Simulation summary

Within r²SCAN+rVV10, the etch step (*Si)2SiCl2 + Cl(g) → (*Si)SiCl3 + *Si• (Cl• breaking the Si-Si back bond; once the site has reacted with 1 Cl2) on Si0.5Ge0.5(100)-(2×1), with one Cl on each dimer atom (at a site where one Si atom starts bonded to Cl at 2.04, Cl at 2.06, Si at 2.33, Si at 2.34 Å, 1.22 nm² cell) (remark: not checked against measurements; includes the strain of a crowded layer; one random arrangement of the alloy; the path was followed in a higher electronic state; without the halogen atom's spin-orbit coupling) is found to have a reaction energy from the separated reactants to the product of -2.29 eV. Within r²SCAN+rVV10, Ge/InP(110) (single adatom, bare surface) is found to have a closest P separation at the energetically most favourable adsorption site of 2.48 Å, a perpendicular height over the clean surface's highest atom, in the most favorable site of 0.69 Å, a net Bader charge at the lowest-energy adsorption site of 0.16 e and an absolute Hirshfeld spin moment of the adatom at its most stable site of 0.00 Bohr magnetons. OH* on Rh(111) bearing 2.5 pre-adsorbed N,N′-dimethylacetamidinate (Me-amd) ligands per nm² (1.57 nm² cell, Me-amd: N,N'-dimethylacetamidinate) was studied in rev-vdW-DF2, where its net QTAIM charge on the adsorbate equals -0.48 e, its work function shift upon adsorption equals 0.02 eV and its highest unscaled harmonic adsorbate frequency ω$_{max}$ equals 3494 cm-1. A Zn atom (bonded to 4 O; 3.40 Å from the defect) at an O vacancy holding one H (charge -1; as H on metal; the missing O was bonded to 1 In and 3 Zn; nearest metals Zn at 1.5 Å, Zn at 1.9 Å, In at 2.2 Å, Zn at 2.7 Å and Zn at 2.9 Å) in amorphous In-Zn oxide (In:Zn = 1:3) was studied in r²SCAN (remark: not checked against measurements; a learned potential made the glass; it may ionize in a larger cell; metals trap two of the electrons, and in HSE06 such forms are almost never as stable as charge +1; without the cell's charged background, about 0.2 eV higher per unit of positive charge; with the core hole its sign may differ), where its Zn 1s binding energy shift without final-state effects, relative to the Zn average in the defect-free film equals 0.02 eV and its initial-state contribution to the Zn 1s binding energy shift, referenced to the same atom with no defect present equals -0.36 eV. Within RPA+rSE@PBEsol//r²SCAN+rVV10, Mo(CO)₆/α-quartz SiO₂(0001) (bare, Si–O–Si-terminated) (molecularly adsorbed at 0.70 per nm²) (remark: not checked against measurements) is found to have a ΔE$_{ads}$ (negative means binding) of -0.34 eV. A C atom (bonded to 3 C and Pt) of intact adsorbed Pt(MeCp)Me3 on monoclinic ZrO$_{2}$($\bar{1}$11) hydroxylated to 4.5 bridged OH groups/nm² (coverage 0.75 per nm²) was studied in r²SCAN ΔSCF on r²SCAN+rVV10 geometries (remark: not checked against measurements), where its core-level C 1s binding-energy shift (relative to C bonded to 3 C and Pt in gaseous Pt(MeCp)Me3) equals -0.78 eV, its initial-state part of the C 1s shift (relative to C bonded to 3 C and Pt in gaseous Pt(MeCp)Me3) equals 0.20 eV and its final-state (screening) part of the C 1s shift (relative to C bonded to 3 C and Pt in gaseous Pt(MeCp)Me3) equals -0.98 eV. the reaction ZrF4* + Si* → ZrF3* + SiF* on Si-terminated ZrSi2(021) (axes c < a < b) was studied in optB88-vdW//rev-vdW-DF2 (remark: the same calculation in rev-vdW-DF2 missed its lab check; the saddle is only one stage's, and another may be higher; DFT didn't follow the whole path), where its activation barrier with respect to the separately adsorbed reactants equals 0.69 eV. Within PBEsol ΔSCF on r²SCAN+rVV10 geometries, a Zr atom (bonded to 3 N and 5 C, and to F of the surface) of intact adsorbed ZrCp(NMe2)3 on Si(100)-(2×1), with one F on each dimer atom (coverage 0.85 per nm²) (remark: not checked against measurements; at best metastable, as a reacted form is lower; less sure for a transition metal in a compound) is found to have a core-electron binding-energy shift, Zr 3d5/2, relative to Zr bonded to 3 N and 5 C in ZrCp(NMe2)3 gas of 1.27 eV.